Simulation summary

| formula | symmetry | system | theory | density of states within about 0.4 eV of the Fermi level [states/eV per atom] | spin polarisation near the Fermi level [%] | net spin moment of the cell [μB] | largest spin moment on one atom [μB] |
|---|---|---|---|---|---|---|---|
| Mg₂FeCo₃ | R3̄m, #166 | neutral Co-on-Fe antisite (Co_Fe), supercell of 24 atoms | HSE12 | 0.204 | 14.09 | 32.06 | 3.338 |